Relaxed structures from a DFT study of Si on Ga's site at the As core of the Frank partial of vacancy type in GaAs (F-43m)

They can include metastable forms and reference structures, such as a clean host or a free molecule. Learned potentials proposed many of the starting structures, and made any amorphous part.

The defect in the dipole's cell (As308Ga307Si, charge +1), relaxed in r2SCAN:
616
Lattice="21.3215 -21.2769 -1.8854 20.0624 21.2769 1.9412 0 0 16.0337" pbc="T T T"
As 23.964 -11.872 0.05
Ga 26.281 -11.038 0.029
As 26.288 -8.581 0.032
Ga 28.536 -7.617 0.008
As 33.07 -7.463 0.032
Ga 7.866 -6.637 0.043
As 28.512 -5.209 0.021
Ga 24.011 -4.543 0.04
As 7.916 -4.166 0.032
Ga 30.557 -3.887 0.034
As 35.281 -3.741 0.05
Ga 10.279 -3.615 -0.033
Ga 3.352 -2.955 0.031
As 24.106 -2.109 0.037
Ga 29.55 -1.701 0.033
Ga 26.371 -1.226 0.021
As 3.496 -0.469 0.043
As 37.71 -0.358 0.049
As 19.104 -18.344 0.091
Ga 21.49 -17.579 0.094
As 21.579 -15.115 0.072
Ga 23.933 -14.335 0.06
Ga 16.944 -14.102 0.077
As 16.999 -11.636 0.07
Ga 19.343 -10.947 0.064
Ga 12.43 -10.404 0.077
As 19.377 -8.496 0.061
As 12.446 -7.947 0.089
Ga 21.699 -7.753 0.052
Ga 14.813 -7.39 0.06
Ga 35.274 -6.267 0.051
As 21.709 -5.307 0.051
As 14.846 -4.955 0.062
Ga 17.187 -4.317 0.074
Ga 37.639 -2.855 0.055
As 17.241 -1.888 0.099
Ga 19.563 -1.172 0.071
Ga 12.702 -0.588 0.083
As 12.632 1.758 0.856
Ga 9.459 7.573 1.79
As 7.351 6.19 1.94
As 14.1 7.636 1.932
As 9.527 10.028 1.877
Ga 11.683 11.327 1.912
Ga 27.45 -14.285 2.037
As 27.467 -11.785 2.041
Ga 29.68 -10.624 2.016
As 29.759 -8.163 2.032
Ga 25.149 -7.766 2.039
Ga 31.893 -6.791 2.04
As 25.152 -5.315 2.041
Ga 27.412 -4.388 2.026
As 31.89 -4.282 2.04
As 4.505 -3.833 2.033
Ga 6.894 -3.163 2.034
Ga 34.056 -2.94 2.047
As 27.732 -1.958 2.029
Ga 23.005 -1.249 2.047
As 7.172 -0.647 2.023
As 34.066 -0.31 2.04
Ga 4.809 0.321 2.022
Ga 31.876 0.992 2.029
As 22.997 1.179 2.042
Ga 25.306 1.955 2.031
As 4.969 2.822 2.013
As 32.157 3.475 2.021
Ga 7.372 3.617 2.021
Ga 34.542 4.029 2.023
As 25.307 4.362 2.022
As 18.554 4.533 2.036
Ga 27.652 4.929 2.019
Ga 20.847 5.313 2.025
As 34.651 6.517 2.012
As 27.728 7.362 2.005
As 20.852 7.748 1.992
Ga 30.106 7.865 2.007
Ga 23.168 8.486 1.997
Ga 16.341 8.58 1.961
As 30.125 10.323 1.999
As 23.191 10.927 1.982
As 16.308 11.02 1.951
Ga 25.531 11.608 1.989
Ga 18.615 11.864 1.964
As 25.564 14.056 1.978
As 18.637 14.319 1.956
Ga 20.977 15.104 1.966
As 21.044 17.563 1.959
As 22.679 -18.406 2.103
Ga 17.936 -17.492 2.094
As 25.112 -15.145 2.068
As 18.06 -15.013 2.081
Ga 20.42 -14.276 2.078
As 20.476 -11.812 2.067
As 13.546 -11.336 2.071
Ga 22.81 -11.043 2.056
Ga 15.898 -10.717 2.074
As 22.839 -8.585 2.053
As 15.922 -8.265 2.074
As 8.959 -7.563 2.055
Ga 18.268 -7.623 2.066
Ga 11.309 -6.966 2.063
As 18.296 -5.184 2.069
As 11.323 -4.479 2.068
Ga 20.612 -4.456 2.059
Ga 13.729 -4.118 2.066
As 20.697 -2.018 2.059
As 13.695 -1.716 2.072
Ga 16.067 -1.085 2.101
Ga 38.95 0.452 2.051
As 16.252 1.34 2.13
Ga 18.552 2.112 2.081
Ga 13.98 5.242 2.107
As 11.563 4.749 2.526
As 12.825 1.515 3.412
As 10.842 6.881 3.662
Ga 12.89 8.273 3.902
As 12.891 10.703 3.923
As 15.148 14.243 3.943
As 17.503 17.595 3.949
As 19.969 20.875 3.949
Ga 26.269 -11.038 4.046
As 26.28 -8.579 4.047
As 12.448 -7.937 4.044
Ga 28.512 -7.584 4.028
As 33.075 -7.477 4.042
As 28.499 -5.186 4.038
Ga 24.016 -4.546 4.048
Ga 30.556 -3.885 4.042
As 35.281 -3.742 4.049
Ga 3.353 -2.958 4.029
Ga 29.55 -1.699 4.017
Ga 26.376 -1.231 4.044
As 3.502 -0.474 4.001
Ga 1.161 0.397 3.997
As 30.537 0.499 4.038
Ga 35.359 0.512 4.036
As 26.402 1.15 4.046
Ga 21.885 2.023 4.049
Si 15.062 2.129 4.007
As 8.569 2.617 4.045
As 35.617 3.044 4.032
Ga 3.746 3.655 3.997
As 28.739 4.118 4.043
As 21.925 4.456 4.038
Ga 31.127 4.479 4.037
Ga 24.233 5.197 4.043
Ga 17.461 5.334 4.044
As 31.212 6.937 4.017
Ga 33.576 7.48 4.019
As 24.277 7.626 4.001
As 17.433 7.765 3.987
Ga 26.617 8.28 3.988
Ga 19.737 8.579 3.998
As 26.644 10.714 3.987
As 19.747 11.028 3.975
Ga 29.018 11.252 4
Ga 15.13 11.767 3.952
Ga 22.076 11.795 3.983
As 22.12 14.252 3.973
Ga 24.474 14.97 3.983
Ga 17.466 15.126 3.957
Ga 19.871 18.398 3.958
As 19.106 -18.345 4.102
Ga 21.492 -17.583 4.107
As 21.577 -15.119 4.085
Ga 23.931 -14.339 4.076
Ga 16.943 -14.108 4.083
As 23.956 -11.875 4.064
As 16.999 -11.641 4.075
Ga 19.344 -10.95 4.072
Ga 12.437 -10.393 4.06
As 19.379 -8.498 4.069
Ga 21.702 -7.756 4.059
Ga 14.812 -7.373 4.084
Ga 7.862 -6.63 4.059
Ga 35.275 -6.27 4.057
As 21.714 -5.31 4.06
As 14.838 -4.933 4.093
Ga 17.189 -4.336 4.075
As 7.907 -4.154 4.064
Ga 37.638 -2.854 4.063
As 24.11 -2.112 4.053
As 17.257 -1.912 4.061
Ga 19.573 -1.174 4.054
As 37.709 -0.357 4.054
Ga 8.248 0.118 4.144
As 19.585 1.258 4.091
As 15.172 4.464 4.087
Ga 10.275 -3.633 4.171
Ga 12.735 -0.797 4.151
Ga 11.04 3.129 4.269
As 10.367 -1.204 4.805
Ga 28.617 1.828 4.8
Ga 9.549 7.326 5.794
As 9.595 9.872 5.832
As 7.341 6.15 5.902
As 13.999 7.505 5.926
Ga 11.684 11.303 5.926
Ga 27.486 -14.308 6.05
As 27.484 -11.803 6.037
Ga 29.711 -10.669 5.958
As 29.772 -8.192 6.004
Ga 31.892 -6.79 6.038
Ga 27.411 -4.38 6.046
As 31.89 -4.277 6.046
As 4.47 -3.846 6.041
As 27.75 -1.952 6.046
As 34.127 -0.341 6.049
Ga 4.667 0.341 6.029
Ga 31.936 0.87 6.039
Ga 25.231 1.915 6.041
As 4.955 2.824 5.998
As 32.155 3.411 6.03
Ga 7.378 3.606 6.019
Ga 34.527 4.019 6.035
As 25.348 4.343 6.029
Ga 27.678 5.064 6.025
Ga 20.825 5.3 6.043
As 34.649 6.508 6.026
As 27.713 7.461 6.012
As 20.863 7.738 6
Ga 30.109 7.884 6.015
Ga 16.253 8.512 5.983
Ga 23.177 8.486 6.003
As 30.133 10.338 6.007
As 23.192 10.926 5.99
As 16.283 10.972 5.961
Ga 25.537 11.59 5.996
Ga 18.593 11.841 5.975
As 25.565 14.044 5.99
As 18.627 14.303 5.963
Ga 20.97 15.095 5.972
As 21.043 17.558 5.963
As 22.692 -18.405 6.114
Ga 17.934 -17.491 6.102
As 25.132 -15.146 6.076
As 18.057 -15.011 6.09
Ga 20.415 -14.276 6.086
As 20.473 -11.811 6.078
As 13.536 -11.316 6.078
Ga 22.807 -11.041 6.068
Ga 15.896 -10.731 6.079
As 22.838 -8.583 6.065
As 15.923 -8.284 6.076
Ga 25.146 -7.761 6.052
As 8.973 -7.571 6.061
Ga 18.266 -7.628 6.075
Ga 11.357 -7.093 6.076
As 25.152 -5.311 6.054
As 18.292 -5.191 6.076
As 11.409 -4.662 6.08
Ga 20.606 -4.462 6.064
Ga 13.745 -4.025 6.103
Ga 6.837 -3.164 6.064
Ga 34.071 -2.956 6.054
As 20.667 -2.026 6.068
Ga 22.981 -1.26 6.054
Ga 16.196 -1.04 6.062
As 6.93 -0.631 6.083
Ga 38.958 0.45 6.06
As 22.951 1.168 6.053
As 16.041 1.393 6.076
Ga 18.412 2.124 6.056
As 18.518 4.543 6.077
Ga 13.887 5.062 6.095
As 13.857 -1.577 6.16
As 12.106 3.422 6.408
As 10.382 -1.185 7.335
Ga 28.618 1.83 7.274
As 10.7 6.852 7.848
Ga 12.832 8.181 7.933
As 12.877 10.644 7.93
Ga 26.282 -11.038 8.045
As 26.289 -8.582 8.05
Ga 28.537 -7.617 8.024
As 33.072 -7.468 8.046
As 28.512 -5.209 8.039
As 7.915 -4.168 8.049
Ga 10.277 -3.618 7.982
Ga 3.353 -2.954 8.047
Ga 26.371 -1.226 8.038
Ga 8.336 0.212 7.965
Ga 1.16 0.399 8.034
As 30.535 0.498 8.038
As 26.403 1.154 8.036
As 19.556 1.26 8.044
Ga 21.862 2.02 8.049
As 35.616 3.041 8.039
Ga 3.769 3.655 8.005
As 28.738 4.124 8.012
As 21.927 4.453 8.042
Ga 31.127 4.48 8.018
Ga 24.234 5.194 8.015
As 31.212 6.939 8.018
Ga 33.572 7.494 8.024
As 24.273 7.624 8.013
As 17.451 7.782 7.984
Ga 26.614 8.276 8.033
Ga 19.747 8.587 7.994
As 26.64 10.709 8.012
As 19.752 11.032 7.981
Ga 29.012 11.249 8.01
Ga 15.11 11.749 7.957
Ga 22.077 11.795 7.991
As 15.142 14.235 7.95
As 22.112 14.249 7.98
Ga 24.462 14.961 7.987
Ga 17.463 15.124 7.963
As 17.504 17.595 7.955
Ga 19.878 18.401 7.965
As 19.994 20.879 7.957
As 19.105 -18.344 8.108
Ga 21.491 -17.579 8.11
As 21.579 -15.116 8.09
Ga 23.934 -14.335 8.077
Ga 16.944 -14.102 8.094
As 23.964 -11.872 8.067
As 16.999 -11.636 8.087
Ga 19.343 -10.947 8.082
Ga 12.43 -10.404 8.094
As 19.377 -8.496 8.079
As 12.445 -7.947 8.105
Ga 21.699 -7.753 8.069
Ga 14.814 -7.394 8.076
Ga 7.865 -6.639 8.06
Ga 35.275 -6.269 8.067
As 21.709 -5.307 8.07
As 14.847 -4.96 8.08
Ga 24.01 -4.543 8.057
Ga 17.188 -4.317 8.075
Ga 30.558 -3.888 8.052
As 35.281 -3.742 8.066
Ga 37.639 -2.855 8.072
As 24.106 -2.109 8.056
As 17.242 -1.889 8.092
Ga 29.55 -1.702 8.051
Ga 19.563 -1.172 8.08
Ga 12.692 -0.601 8.124
As 3.499 -0.469 8.058
As 37.71 -0.359 8.066
Ga 35.359 0.509 8.062
As 8.584 2.828 8.051
As 15.116 4.53 8.128
Ga 17.394 5.356 8.087
Ga 14.918 2.136 8.229
Ga 10.716 4.352 8.183
As 12.579 1.731 8.903
Ga 9.466 7.567 9.806
As 14.093 7.65 9.943
As 9.53 10.023 9.892
Ga 11.687 11.32 9.925
Ga 29.682 -10.623 10.03
As 29.759 -8.163 10.047
Ga 27.411 -4.388 10.043
As 4.505 -3.832 10.049
As 27.729 -1.958 10.047
As 7.175 -0.649 10.04
Ga 4.812 0.32 10.038
Ga 31.875 0.991 10.047
Ga 25.296 1.955 10.047
As 4.968 2.822 10.029
As 32.157 3.474 10.038
Ga 7.372 3.614 10.04
Ga 34.542 4.029 10.04
As 25.304 4.361 10.039
Ga 27.65 4.928 10.036
Ga 20.832 5.309 10.043
As 7.354 6.187 9.957
As 34.651 6.517 10.03
As 27.727 7.362 10.021
As 20.849 7.746 10.01
Ga 30.105 7.864 10.024
Ga 23.165 8.484 10.013
Ga 16.338 8.584 9.982
As 30.124 10.322 10.015
As 23.19 10.927 9.999
As 16.309 11.023 9.967
Ga 25.53 11.608 10.005
Ga 18.615 11.866 9.981
As 25.563 14.055 9.995
As 18.638 14.321 9.972
Ga 20.978 15.105 9.983
As 21.045 17.565 9.975
As 22.678 -18.406 10.119
Ga 17.936 -17.492 10.111
As 25.113 -15.145 10.084
As 18.06 -15.012 10.098
Ga 20.419 -14.275 10.095
Ga 27.451 -14.285 10.052
As 20.475 -11.811 10.086
As 27.469 -11.785 10.057
As 13.546 -11.336 10.087
Ga 22.81 -11.042 10.073
Ga 15.898 -10.717 10.091
As 22.838 -8.584 10.071
As 15.921 -8.265 10.092
Ga 25.148 -7.765 10.057
As 8.958 -7.565 10.072
Ga 18.266 -7.616 10.081
Ga 11.307 -6.965 10.08
Ga 31.896 -6.797 10.056
As 25.15 -5.315 10.059
As 18.291 -5.175 10.082
As 11.32 -4.478 10.086
Ga 20.607 -4.451 10.075
As 31.892 -4.286 10.057
Ga 13.728 -4.121 10.084
Ga 6.894 -3.164 10.051
Ga 34.056 -2.942 10.064
As 20.688 -2.013 10.076
As 13.704 -1.724 10.095
Ga 22.997 -1.247 10.062
Ga 16.078 -1.077 10.094
As 34.066 -0.311 10.058
Ga 38.95 0.452 10.068
As 22.984 1.181 10.057
As 16.253 1.315 10.082
Ga 18.52 2.099 10.073
As 18.543 4.526 10.062
Ga 13.986 5.262 10.158
As 11.566 4.743 10.577
As 12.745 1.493 11.412
As 10.843 6.885 11.684
Ga 12.893 8.275 11.924
As 12.892 10.705 11.941
Ga 28.512 -7.584 12.044
Ga 3.353 -2.958 12.045
Ga 29.548 -1.7 12.034
As 3.502 -0.474 12.017
Ga 1.161 0.397 12.013
Ga 15.043 2.112 12.032
As 35.617 3.044 12.049
Ga 3.745 3.655 12.013
As 31.211 6.937 12.034
Ga 33.575 7.48 12.036
As 24.276 7.625 12.018
As 17.442 7.781 12.004
Ga 26.616 8.279 12.004
Ga 19.74 8.59 12.015
As 26.643 10.712 12.003
As 19.751 11.036 11.992
Ga 29.017 11.251 12.017
Ga 15.131 11.768 11.969
Ga 22.078 11.8 12
As 15.149 14.245 11.96
As 22.121 14.255 11.99
Ga 24.474 14.971 12
Ga 17.467 15.127 11.973
As 17.503 17.596 11.965
Ga 19.871 18.399 11.974
As 19.97 20.876 11.965
As 19.106 -18.345 12.119
Ga 21.492 -17.582 12.124
As 21.577 -15.118 12.102
Ga 23.931 -14.339 12.092
Ga 16.943 -14.107 12.099
As 23.957 -11.874 12.08
As 16.999 -11.64 12.092
Ga 26.269 -11.037 12.062
Ga 19.343 -10.944 12.089
Ga 12.436 -10.392 12.076
As 26.28 -8.579 12.063
As 19.375 -8.491 12.086
As 12.446 -7.936 12.061
Ga 21.699 -7.752 12.076
As 33.077 -7.479 12.061
Ga 14.811 -7.372 12.102
Ga 7.858 -6.636 12.076
Ga 35.276 -6.27 12.075
As 21.709 -5.305 12.077
As 28.499 -5.186 12.054
As 14.837 -4.933 12.111
Ga 24.011 -4.543 12.065
Ga 17.186 -4.323 12.091
As 7.898 -4.161 12.08
Ga 30.556 -3.885 12.057
As 35.281 -3.743 12.066
Ga 37.638 -2.854 12.08
As 24.103 -2.109 12.069
As 17.246 -1.902 12.079
Ga 19.56 -1.164 12.071
Ga 26.37 -1.231 12.061
As 37.709 -0.357 12.07
As 30.533 0.499 12.055
Ga 35.359 0.512 12.053
As 26.393 1.15 12.063
As 19.56 1.267 12.102
Ga 21.862 2.022 12.063
As 8.553 2.615 12.069
As 28.737 4.117 12.059
As 15.175 4.501 12.108
As 21.92 4.455 12.052
Ga 31.125 4.478 12.054
Ga 24.228 5.196 12.059
Ga 17.435 5.352 12.063
Ga 10.265 -3.642 12.194
Ga 12.703 -0.796 12.154
Ga 8.244 0.114 12.166
Ga 11.026 3.076 12.286
As 10.35 -1.221 12.836
Ga 28.611 1.827 12.814
Ga 9.544 7.335 13.802
As 9.593 9.878 13.849
As 7.339 6.152 13.918
Ga 11.687 11.301 13.945
Ga 29.709 -10.666 13.975
As 29.771 -8.19 14.021
Ga 4.662 0.341 14.048
As 4.948 2.824 14.017
As 32.154 3.411 14.046
Ga 7.367 3.607 14.034
As 25.345 4.343 14.044
Ga 27.676 5.063 14.041
As 34.648 6.509 14.043
As 13.991 7.513 13.956
As 27.712 7.46 14.029
As 20.863 7.739 14.014
Ga 30.108 7.884 14.032
Ga 16.248 8.514 13.996
Ga 23.176 8.486 14.02
As 30.132 10.338 14.024
As 23.191 10.926 14.006
As 16.283 10.975 13.979
Ga 25.535 11.588 14.013
Ga 18.593 11.843 13.992
As 25.562 14.041 14.007
As 18.627 14.304 13.981
Ga 20.97 15.096 13.989
As 21.043 17.559 13.979
As 22.69 -18.405 14.132
Ga 17.934 -17.491 14.119
As 25.13 -15.145 14.093
As 18.057 -15.01 14.107
Ga 20.415 -14.275 14.103
Ga 27.484 -14.306 14.065
As 20.473 -11.81 14.093
As 27.483 -11.801 14.054
As 13.536 -11.315 14.094
Ga 22.807 -11.04 14.084
Ga 15.896 -10.729 14.096
As 22.837 -8.581 14.08
As 15.922 -8.282 14.094
Ga 25.146 -7.76 14.068
As 8.972 -7.572 14.078
Ga 18.264 -7.62 14.094
Ga 11.356 -7.093 14.094
Ga 31.891 -6.788 14.055
As 25.151 -5.31 14.069
As 18.286 -5.18 14.098
As 11.408 -4.664 14.1
Ga 20.602 -4.457 14.083
Ga 27.41 -4.38 14.062
As 31.89 -4.276 14.062
Ga 13.742 -4.015 14.117
As 4.468 -3.848 14.059
Ga 6.834 -3.166 14.081
Ga 34.071 -2.955 14.071
As 20.659 -2.021 14.085
As 27.748 -1.952 14.06
Ga 22.973 -1.257 14.072
Ga 16.205 -1.037 14.101
As 6.922 -0.634 14.102
As 34.126 -0.341 14.065
Ga 38.958 0.45 14.076
Ga 31.934 0.87 14.055
As 22.937 1.17 14.069
As 16.07 1.366 14.144
Ga 25.22 1.914 14.058
Ga 18.399 2.117 14.092
Ga 34.527 4.02 14.051
As 18.518 4.54 14.083
Ga 13.898 5.065 14.093
Ga 20.819 5.3 14.057
As 13.857 -1.569 14.158
As 12.105 3.42 14.432
Ga 28.615 1.83 15.288
As 10.382 -1.181 15.361
As 10.691 6.871 15.86
Ga 8.329 0.212 15.98
As 26.401 1.155 16.048
Ga 3.766 3.656 16.024
As 28.738 4.124 16.028
Ga 31.127 4.48 16.035
Ga 24.235 5.194 16.032
As 31.211 6.939 16.035
Ga 33.572 7.495 16.041
As 24.274 7.624 16.03
As 17.454 7.786 15.996
Ga 12.832 8.187 15.957
Ga 26.614 8.276 16.05
Ga 19.75 8.589 16.007
As 12.876 10.649 15.957
As 26.64 10.709 16.029
As 19.752 11.034 15.997
Ga 29.012 11.248 16.027
Ga 15.111 11.751 15.975
Ga 22.077 11.795 16.007
As 15.143 14.236 15.969
As 22.112 14.249 15.997
Ga 24.461 14.96 16.004
Ga 17.463 15.124 15.981
As 17.504 17.596 15.973
Ga 19.877 18.401 15.982
As 19.994 20.879 15.973
Ga 1.158 0.399 16.053
As 30.533 0.499 16.054
Ga 35.359 0.51 16.078
As 19.557 1.26 16.076
Ga 21.863 2.02 16.078
As 8.578 2.832 16.064
As 35.616 3.042 16.055
As 15.132 4.529 16.13
As 21.929 4.453 16.055
Ga 17.406 5.362 16.088
Ga 14.97 2.135 16.231
Ga 10.697 4.379 16.166
